Simulation summary

transition-state theory on r2SCAN+rVV10 run on bare W(110), bis(tert-butylimido)bis(dimethylamido)molybdenum adsorbed on a full inhibitor layer of 3-hexyne (bound by hexyne → C6H9* + ½ H2; 3.4 per nm²), less one molecule per cell,, 1.48 nm² cell (remark: not checked against measurements; with estimated vibrations) finished: molecular desorption activation energy from the local Arrhenius slope at 250 °C = 0.83 eV, log10 of the frequency factor for molecular desorption in s⁻¹ at 250 °C = 19.7, log10[k_des,mol (s⁻¹)] at 150 °C = 9.9, log10[k_des,mol (s⁻¹)] at 250 °C = 11.8, log10[k_des,mol (s⁻¹)] at 350 °C = 13.0
transition-state theory on ωB97M-V//r2SCAN+rVV10 run on a-Si3N4 with 4.3 NH2/nm² and 4.3 NH/nm², bis(ethylcyclopentadienyl)ruthenium adsorbed on a full inhibitor layer of HCOOH (bound by HCOOH + NH2* → CHO2* + NH3; 4.3 per nm²), 1.16 nm² supercell (remark: not checked against measurements; one patch of a glass that a learned potential made; the slab has a lower form; with estimated vibrations) finished: molecular desorption activation energy from the local Arrhenius slope at 250 °C = 1.12 eV, log10[k_des,mol (s⁻¹)] at 150 °C = 4.8, log10[k_des,mol (s⁻¹)] at 250 °C = 7.4, log10[k_des,mol (s⁻¹)] at 350 °C = 9.1
transition-state theory on HSE06-D3(BJ)//r2SCAN+rVV10 run on non-crystalline SiO2 with 4.1 surface OH groups per square nanometer, (diethylamino)trimethylsilane adsorbed, 1.45 nm² supercell (remark: not checked against measurements; one patch of a glass that a learned potential made; the slab has a lower form) finished: molecular desorption activation energy from the local Arrhenius slope at 250 °C = 1.03 eV, log10[k_des,mol (s⁻¹)] at 150 °C = 6.6, log10[k_des,mol (s⁻¹)] at 250 °C = 8.9, log10[k_des,mol (s⁻¹)] at 350 °C = 10.5, log10[k_des,mol (s⁻¹)] at 450 °C = 11.6
transition-state theory on rev-vdW-DF2//r2SCAN+rVV10 run on pristine TiN(100), tricarbonyl(trimethylenemethane)ruthenium adsorbed on a full inhibitor layer of pyrrole (bound by pyrrole → C4H4N* + ½ H2; 3.9 per nm²), 1.78 nm² supercell (remark: not checked against measurements; its electronic state is in doubt; with estimated vibrations) finished: molecular desorption activation energy from the local Arrhenius slope at 250 °C = 0.81 eV, log10[k_des,mol (s⁻¹)] at 150 °C = 9.6, log10[k_des,mol (s⁻¹)] at 250 °C = 11.5, log10[k_des,mol (s⁻¹)] at 350 °C = 12.7
transition-state theory on optB88-vdW//r2SCAN+rVV10 run on bare Ru(0001), bis(ethylcyclopentadienyl)ruthenium adsorbed on a full inhibitor layer of pivalic acid (bound by tBuCOOH → C5H9O2* + ½ H2; 3.8 per nm²), 1.57 nm² cell (remark: not checked against measurements; with estimated vibrations) finished: molecular desorption activation energy from the local Arrhenius slope at 250 °C = 0.74 eV, log10[k_des,mol (s⁻¹)] at 150 °C = 9.4, log10[k_des,mol (s⁻¹)] at 250 °C = 11.1, log10[k_des,mol (s⁻¹)] at 350 °C = 12.2
transition-state theory on HSE06-D3(BJ)//r2SCAN+rVV10 run on non-crystalline TiO2 with 4.1 surface OH groups per square nanometer, MoO2Cl2 adsorbed on a full inhibitor layer of aniline (bound by aniline + OH* → C6H6N* + H2O; 2.7 per nm²), 1.46 nm² supercell (remark: not checked against measurements; one patch of a glass that a learned potential made; with estimated vibrations) finished: molecular desorption activation energy from the local Arrhenius slope at 400 °C = 1.56 eV, log10[k_des,mol (s⁻¹)] at 250 °C = 2.4, log10[k_des,mol (s⁻¹)] at 400 °C = 5.8, log10[k_des,mol (s⁻¹)] at 550 °C = 7.9
transition-state theory on HSE06-D3(BJ)//r2SCAN+rVV10 run on non-crystalline HfO2 with 6.7 surface OH groups per square nanometer, HfCl4 adsorbed on a full inhibitor layer of aniline (bound by aniline + OH* → C6H6N* + H2O; 4.2 per nm²), 1.19 nm² supercell (remark: not checked against measurements; one patch of a glass that a learned potential made; with estimated vibrations) finished: molecular desorption activation energy from the local Arrhenius slope at 250 °C = 0.71 eV, log10[k_des,mol (s⁻¹)] at 150 °C = 10.6, log10[k_des,mol (s⁻¹)] at 250 °C = 12.2
transition-state theory on ωB97M-V//r2SCAN+rVV10 run on non-crystalline Al2O3 with 7.2 surface OH groups per square nanometer, Mo(CO)6 adsorbed on a full inhibitor layer of butyl(dimethylamino)dimethylsilane (bound by SiMe2(nBu)(NMe2) + H* → SiC6H15* + C2H7N; 2.7 per nm²), less one molecule per cell,, 1.11 nm² supercell (remark: not checked against measurements; one patch of a glass that a learned potential made; the reference layer relaxed to a lower form; the slab has a lower form; with estimated vibrations) finished: molecular desorption activation energy from the local Arrhenius slope at 250 °C = 0.41 eV, log10[k_des,mol (s⁻¹)] at 150 °C = 11.6, log10[k_des,mol (s⁻¹)] at 250 °C = 12.5
transition-state theory on HSE06-D3(BJ)//r2SCAN+rVV10 run on monoclinic ZrO2(-111), hydroxylated (4.5 bridging OH per nm²), bis(cyclopentadienyl)ruthenium adsorbed, 1.33 nm² supercell (remark: not checked against measurements) finished: molecular desorption activation energy from the local Arrhenius slope at 250 °C = 0.95 eV, log10[k_des,mol (s⁻¹)] at 150 °C = 5.3, log10[k_des,mol (s⁻¹)] at 250 °C = 7.5, log10[k_des,mol (s⁻¹)] at 350 °C = 9.0, log10[k_des,mol (s⁻¹)] at 450 °C = 10.0
transition-state theory on rev-vdW-DF2//r2SCAN+rVV10 run on bare Mo(110) surface, trimethylgallium adsorbed, 1.12 nm² supercell (remark: this method missed its lab check on desorption; a lower, reacted state exists) finished: molecular desorption activation energy from the local Arrhenius slope at 250 °C = 1.64 eV, log10[k_des,mol (s⁻¹)] at 150 °C = -0.3, log10[k_des,mol (s⁻¹)] at 250 °C = 3.5, log10[k_des,mol (s⁻¹)] at 350 °C = 6.0, log10[k_des,mol (s⁻¹)] at 450 °C = 7.8
transition-state theory on rev-vdW-DF2//r2SCAN+rVV10 run on bare Cu(111) surface, RuO4 adsorbed on a full inhibitor layer of (dimethylamino)dimethyl(octyl)silane (bound by SiMe2(nOct)(NMe2) → SiC12H28N* + ½ H2; 1.3 per nm²), 1.48 nm² supercell (remark: not checked against measurements; with estimated vibrations) finished: molecular desorption activation energy from the local Arrhenius slope at 250 °C = 2.88 eV, log10[k_des,mol (s⁻¹)] at 150 °C = -17.3, log10[k_des,mol (s⁻¹)] at 250 °C = -10.7, log10[k_des,mol (s⁻¹)] at 350 °C = -6.3